Task: estimate the MACE-MPA-0 (machine-learned potential) result for tetragonal AuNiTi2 [P4mm] ((100) plane strained biaxially by +2.4%).
Answer: E_strain 8.596 meV/atom and mean biaxial stress (tension positive) 3.673 GPa

Q: What does MACE-MPA-0 (machine-learned potential) give for fcc palladium (uniaxial strain ∥ [110]: +1.2%)?
A: The E_strain is 0.813 meV/atom and the σ (uniaxial, tension positive) is 1.341 GPa.

Task: estimate the PET-OMAD-S+D3(BJ) (machine-learned potential) result for rhombohedral Zn2Mg2BeTe5 [R3m] (uniaxial strain ∥ [1-100]: -2.4%).
Answer: E_strain 2.504 meV/atom and σ (uniaxial, tension positive) -1.227 GPa

Q: What does mBEEF give for monoclinic La4S2TeSeH4 [C2/m] ((001)-plane biaxial strain: +2.4%, cell clamped out of plane)?
A: The E_strain is 10.72 meV/atom and the mean biaxial stress (tension positive) is 3.581 GPa.

Q: What does r²SCAN give for trigonal Al5ScN6 [P3m1] ((0001) plane strained biaxially by +1.5%)?
A: The E_strain is 5.888 meV/atom and the mean biaxial stress (tension positive) is 5.753 GPa.

Q: What does HSE06 give for rhombohedral AlGaO2 [R-3m] (uniaxial ε_[1-100] = +2.4%, ε⊥ = 0)?
A: The E_strain is 6.342 meV/atom and the σ (uniaxial, tension positive) is 8.024 GPa.

Task: estimate the HISS result for Al5P3BiSb [R3m] (+5.4% shear strain between [1-100] and [0001]).
Answer: E_strain 7.650 meV/atom and shear component of the stress tensor 1.866 GPa

Q: What does PET-OMat-S (machine-learned potential) give for cubic stannous telluride ((111) plane strained biaxially by +2%)?
A: The E_strain is 3.904 meV/atom and the mean biaxial stress (tension positive) is 0.883 GPa.